Simulation summary

NbPt3 in Pmmn, r2SCAN structure, axes a < c < b
functional: r2SCAN
specific Sharvin conductance, (001) plane: 0.321 ×10¹⁵ S/m²
specific Sharvin conductance, (100) plane: 0.554 ×10¹⁵ S/m²
specific Sharvin conductance, (010) plane: 0.574 ×10¹⁵ S/m²
specific Sharvin conductance, (110) plane: 0.561 ×10¹⁵ S/m²
specific Sharvin conductance, (101) plane: 0.479 ×10¹⁵ S/m²
specific Sharvin conductance, (011) plane: 0.469 ×10¹⁵ S/m²

hydroxylated bixbyite In2O3(111), with 3.4 bridging OH per nm², band of the bend of OH bonded to three In (the higher in wavenumber of 2 such; one mode per cell) at the reacting site after the step O-H* + MoO2Cl2 → O-MoO2Cl* + HCl, 1.8 nm² cell
functional: rev-vdW-DF2
remark: not checked against measurements; the product may have lower forms
integrated IR absorption intensity per cell, polarised along the surface normal: 0.0 km/mol

single Cu adatom on one layer of pseudomorphic Ru on Ta(110)
functional: RPBE
remark: the same calculation in r2SCAN+rVV10 missed its lab check on metal adatoms; the clean slab's structure differs between functionals; the added element's arrangement is assumed
E_ads (vs. isolated atom, negative = bound): -2.807 eV

the gas-phase reaction SeF2 + NH3 → SeF(NH2) + HF
functional: transition-state theory on PBE0-D3(BJ)
remark: not checked against measurements; the barrier from the reactants' complex may be much higher
decadic logarithm of the rate per molecule (s⁻¹) at T = 200 °C with 100 Pa of the co-reactant: -6.7
decadic logarithm of the rate per molecule (s⁻¹) at T = 300 °C with 100 Pa of the co-reactant: -5.1
decadic logarithm of the rate per molecule (s⁻¹) at T = 400 °C with 100 Pa of the co-reactant: -4.0

reaction Co(iPr-amd)2* → Co(iPr-amd)* + iPr-amd* on Al/Co-terminated CoAl(110), iPr-amd: N,N'-diisopropylacetamidinate
functional: optB88-vdW//rev-vdW-DF2
remark: this method puts whole depositions too far uphill; the program warned about an electronic state
reaction energy relative to isolated adsorbed species, without coadsorbate interactions: -1.06 eV

amorphous multicomponent oxide with In, Ga and Zn cations in a mole ratio of 1:1:2, H atom (neighbours In at 1.81 Å (which has 5 O), Zn at 1.94 Å (3 O); nearest O at 2.42 and 2.63 Å) at an O vacancy holding one H (charge -1; as H on metal; the missing O was bonded to 2 In and 2 Zn; nearest metals Zn at 1.6 Å, In at 1.9 Å, Zn at 2.3 Å, In at 2.8 Å and Zn at 3.5 Å)
functional: LAK on r²SCAN geometries
remark: such values missed their lab check, which had only other elements; a learned potential made the glass; metals trap two of the electrons, and in HSE06 such forms are almost never as stable as charge +1
²H quadrupole coupling constant C_Q: 0.059 MHz
electric-field-gradient (EFG) asymmetry η: 0.08

amorphous multicomponent oxide with In, Ga and Zn cations in a mole ratio of 5:1:3, O atom (neighbours Zn at 1.97 Å (which has 4 O), In at 2.13 Å (5 O), In at 2.22 Å (4 O), In at 2.35 Å (6 O); 2.66 Å from the defect) at an O vacancy (charge 0; the missing O was bonded to 3 In and 1 Ga; nearest metals In at 2.0 Å, In at 2.1 Å, In at 2.3 Å, Ga at 2.6 Å and In at 3.5 Å)
functional: r²SCAN with half a core hole
remark: such values missed their lab check; a learned potential made the glass; it may ionize in a larger cell
oxygen K-edge absorption threshold shift ΔE relative to the same atom in the absence of the defect: -0.52 eV
defect-induced shift of the same atom's O K-edge absorption centroid: -0.50 eV

germanium-I, Zn on a lattice site, at the measured lattice, charge -2, atom: Ge with 1 Zn at 2.38 Å and 3 Ge at 2.44 Å, 2.4 Å from the defect
functional: r2SCAN
net Bader charge on Ge in the ground state: -0.05 e
change in Ge Bader charge relative to the perfect crystal: -0.05 e

the aqueous cleavage of the Si-N bond of Si(NH2)3-NHSi(OH)3 (a cluster model of silicon nitride) by water (helped by H3PO4), 3 further explicit waters, etchant at 1 mol/L, an alternative to the lowest path found, associative path
functional: r²SCAN-D4/SMD//B3LYP-D4
remark: this method missed its lab check; ωB97M-V's Si-N barriers are far below those from measured etch rates
ΔG‡(25 °C, largest rise from reactants or any earlier minimum): 48.2 kJ/mol

Ta(NH2)(HF)F adsorbed on N-terminated ε-TaN(10-11)
functional: r²SCAN+rVV10//rev-vdW-DF2
remark: the same calculation in rev-vdW-DF2 missed its lab check
formation energy taking Ta(s), HF(g), NH3(g) and H2(g) as the reference states: -4.06 eV

amorphous multicomponent oxide with In, Ga and Zn cations in a mole ratio of 1:3:6, O atom (bonded to 2 Ga and 1 Zn; 2.91 Å from the defect) at interstitial H (charge +1; as a hydroxyl; nearest metals Zn at 2.5 Å, Zn at 2.5 Å, In at 2.7 Å, Ga at 2.9 Å and Zn at 3.0 Å)
functional: r2SCAN
remark: not checked against measurements; a learned potential made the glass; the structure isn't a minimum in HSE06; without the cell's charged background, about 0.2 eV higher per unit of positive charge; with the core hole its sign may differ
initial-state O 1s core-level shift (CLS) from the mean O binding energy in the defect-free film: 0.07 eV
initial-state contribution to the O 1s binding energy shift, referenced to the same atom with no defect present: 0.05 eV

substrate-free HfO2 film 6 cation layers thick, cut parallel to the (-111) plane of the monoclinic P21/c crystal, 2×1 cell, bare, doped with 2 Al for Hf and 1 O vacancy per 87 Å² cell, dopants in the second cation layer
functional: one-shot HSE06 on r²SCAN+rVV10 orbitals and geometries
remark: not checked against measurements; the k-mesh can miss a band edge
IP (surface near the dopants): 7.35 eV
IP (far surface): 7.61 eV
electron affinity of the surface near the dopants: 1.94 eV
χ (surface far from the dopants): 2.20 eV
calculated energy gap (counting any surface states): 5.4 eV